Computed values

According to a mean-field microkinetic model on r²SCAN+rVV10//rev-vdW-DF2 (worse than guessing on published processes), thermal ALD of CoSi on Co/Si-terminated CoSi(100) from Co(Me-amd)2, then Si3H8 (doses: 10 Pa for 2 s then 100 Pa for 10 s, with 5 s purges, Me-amd: N,N'-dimethylacetamidinate) (remark: this model missed its lab check; growth from the precursor alone may be false; the precursor already loosens a ligand as it lands; the model has no sink for the precursor's carbon, so any that stays limits growth; the precursor may be bound too weakly, as this method favours another spin; the slab's lower magnetic state isn't used; unlimited, CVD-like growth from an endless supply of gas, off the film's composition, with solid C favoured) has a net growth per cycle (GPC) of Co at 200 °C of 12 atoms/nm², a net growth per cycle (GPC) of Si at 200 °C of 24 atoms/nm², a net growth per cycle (GPC) of Co at 300 °C of 310 atoms/nm², a net growth per cycle (GPC) of Si at 300 °C of 620 atoms/nm², a net growth per cycle (GPC) of Co at 400 °C of 5100 atoms/nm² and a net growth per cycle (GPC) of Si at 400 °C of 10000 atoms/nm².
At the a mean-field microkinetic model on rev-vdW-DF2 (worse than guessing on published processes) level, thermal ALD of CoSi2 on Si-terminated CoSi2(111) from Co(iPr-amd)2, then SiH4 (doses: 10 Pa for 2 s then 100 Pa for 10 s, with 5 s purges, iPr-amd: N,N'-diisopropylacetamidinate) (remark: this model missed its lab check; growth from the precursor alone may be false; the precursor already loosens a ligand as it lands; the model has no sink for the precursor's carbon, so any that stays limits growth; saturation is unsure, as dense layers rebuild the surface; self-limited growth, with solid C favoured; the amount may depend on the film's assumed reach; growth that counts as self-limited may still rise with the dose) shows a net growth per cycle (GPC) of Co at 400 °C of 13 atoms/nm² and a net growth per cycle (GPC) of Si at 400 °C of 25 atoms/nm².